| compound | symmetry | theory | remark | maximum zone-center phonon frequency (no LO-TO splitting) [cm⁻¹] |
|---|---|---|---|---|
| Ag-Pb compound AgPb | Pm-3m | PET-OMat-S (machine-learned potential) | without LO-TO splitting | 71 |
| Ga₂AlAsSb₂ | P3m1 | PET-OMat-S (machine-learned potential) | without LO-TO splitting | 343 |
| NiZnSn2 | P-3m1 | PBEsol | without LO-TO splitting | 236 |
| titanium tantalum carbide TiTaC | R3m | PET-OMat-S (machine-learned potential) | without LO-TO splitting | 655 |